Simulation summary

HSE06 gives Ta<sub>4</sub>GaZnC<sub>2</sub> (space group P-6m2, No. 187) a calculated E<sub>gap</sub> of 0.00 eV. PBEsol predicts that anti-CdI2-type Ti<sub>2</sub>O (-1% uniaxial strain parallel to [1-100]) has a calculated E<sub>gap</sub> of 0.00 eV. TM predicts that ZnSn (space group C2/m, No. 12) has a calculated E<sub>gap</sub> of 0.00 eV. HSE06 predicts that SrZnAs (space group C2/m, No. 12) (in the unit cell of SrZnP) has a calculated E<sub>gap</sub> of 0.86 eV. HSE12s gives SrPdAg<sub>4</sub> (space group P-6m2, No. 187) (in the unit cell of SrPdCu<sub>4</sub>) a calculated E<sub>gap</sub> of 0.00 eV. evGW0@r2SCAN gives RbNa2TaSe4 (space group I-42m) a calculated E<sub>gap</sub> of 4.04 eV. HSE06 predicts that Hf<sub>2</sub>NbRh<sub>6</sub>Zn<sub>3</sub> (space group Immm, No. 71) (-2.25% uniaxial strain parallel to [010]) has a calculated E<sub>gap</sub> of 0.00 eV. HSE06 gives In2GaP3 (space group I-4m2) (at 2 GPa) a calculated E<sub>gap</sub> of 1.82 eV. HSE06 predicts that PtS (space group P42/m) (-0.75% biaxial strain in the (001) plane) has a calculated E<sub>gap</sub> of 1.25 eV. Experiment gives unstrained PtS (P42/mmc) an optical gap of 0.8 eV (300 K, direct). HSE06 gives BaSr<sub>2</sub>Ca<sub>3</sub>As<sub>6</sub> (space group R32, No. 155) a calculated E<sub>gap</sub> of 0.46 eV. HISS predicts that TaO (space group R-3m, No. 166) has a calculated E<sub>gap</sub> of 0.00 eV. DSH gives BeZn<sub>3</sub>Te<sub>4</sub> (space group I-42m, No. 121) (-1% (001) biaxial strain) a calculated E<sub>gap</sub> of 3.02 eV.